Calculated properties

| Formula | Space group | System | Method | Volume [Å3/atom] |
|---|---|---|---|---|
| monoclinic MoNbSi8W2 | P2/m | - | DFT-LDA | 13.5 |
| cubic RbCdF3 (rubidium cadmium fluoride) | Pm-3m | (110)-plane biaxial strain: -0.75% | CHGNet 0.3.0+D3(BJ) (machine-learned potential) | 17.8 |